DFT results

With DFT (r2SCAN), we obtain for orthorhombic tungsten silicide (Cccm) a volumetric mass density of 9.93 g/cm3, a cohesive energy (E_coh) of 6.04 eV/atom and a N(E_F) of 0.032 per eV per atom. Experiment gives WSi2 (tetragonal, I4/mmm) a density of 9.87 g/cm³ (theoretical density).
Calculations on cubic ScIr2In (Fm-3m) with DFT (r2SCAN) yield a volumetric mass density of 13.68 g/cm3, a decomposition energy (negative if stable) of -20 meV atom⁻¹, a cohesive energy (E_coh) of 5.90 eV/atom and a N(E_F) of 0.11 per eV per atom.
Calculations on tetragonal Cu5MgO8 (I-4m2) with r2SCAN+U yield a volumetric mass density of 5.54 g/cm3 and a decomposition energy (negative if stable) of 95 meV atom⁻¹.
Calculations on Ni3MnO4 (Cmmm) with r2SCAN+U yield a volumetric mass density of 6.40 g/cm3 and a decomposition energy (negative if stable) of 15 meV atom⁻¹.
Calculations on orthorhombic Sc3Ni2Os4 (Cmcm) with DFT (r2SCAN) yield a volumetric mass density of 11.99 g/cm3, a decomposition energy (negative if stable) of 20 meV atom⁻¹, a cohesive energy (E_coh) of 6.41 eV/atom and a N(E_F) of 0.71 per eV per atom.
With r2SCAN+rVV10, we obtain for orthorhombic HgNbS2 (Pmc2_1) a volumetric mass density of 6.93 g/cm3, a decomposition energy (negative if stable) of -2 meV atom⁻¹, a cohesive energy (E_coh) of 4.36 eV/atom and a N(E_F) of 0.50 per eV per atom.
With DFT (r2SCAN), we obtain for orthorhombic Mg2CdAs2 (Ibca) a volumetric mass density of 4.25 g/cm3, a decomposition energy (negative if stable) of 9 meV atom⁻¹ and a cohesive energy (E_coh) of 2.63 eV/atom.
Calculations on monoclinic gallium orthovanadate (Pc) with DFT (r2SCAN) yield a volumetric mass density of 2.70 g/cm3, a decomposition energy (negative if stable) of 36 meV atom⁻¹ and a cohesive energy (E_coh) of 5.44 eV/atom.
Calculations on LiRuPdSb (P4/nmm) with DFT (r2SCAN) yield a volumetric mass density of 9.30 g/cm3, a cohesive energy (E_coh) of 4.05 eV/atom and a N(E_F) of 0.232 per eV per atom.
With DFT-PBEsol, we obtain for hexagonal Hf4CdGaC2 (P-6m2) a volumetric mass density of 11.56 g/cm3, a decomposition energy (negative if stable) of 19 meV atom⁻¹ and a N(E_F) of 0.41 per eV per atom.
With DFT-PBEsol, we obtain for tetragonal ordered Hf3Te1.5S0.5 (P4mm) a volumetric mass density of 11.03 g/cm3, a decomposition energy (negative if stable) of 47 meV atom⁻¹ and a N(E_F) of 0.44 per eV per atom.
Calculations on tetragonal AgGaAl2Sb2Te2 (P-4m2) with r2SCAN+rVV10 yield a volumetric mass density of 5.12 g/cm3, a decomposition energy (negative if stable) of 18 meV atom⁻¹ and a cohesive energy (E_coh) of 3.33 eV/atom.
Calculations on trigonal GaAlGeSiAs2 (P3m1) with DFT (r2SCAN) yield a volumetric mass density of 4.30 g/cm3, a decomposition energy (negative if stable) of 48 meV atom⁻¹ and a cohesive energy (E_coh) of 3.77 eV/atom.
With DFT (r2SCAN), we obtain for rhombohedral WB6O12 (R-3) a volumetric mass density of 2.73 g/cm3, a decomposition energy (negative if stable) of 73 meV atom⁻¹ and a cohesive energy (E_coh) of 6.59 eV/atom.
Calculations on Al2GeO5 (Imm2) with DFT (r2SCAN) yield a volumetric mass density of 4.41 g/cm3, a decomposition energy (negative if stable) of 38 meV atom⁻¹ and a cohesive energy (E_coh) of 5.86 eV/atom.
With DFT (r2SCAN), we obtain for BaRuO4 (P21/c) a volumetric mass density of 4.85 g/cm3, a decomposition energy (negative if stable) of 2 meV atom⁻¹ and a cohesive energy (E_coh) of 5.09 eV/atom.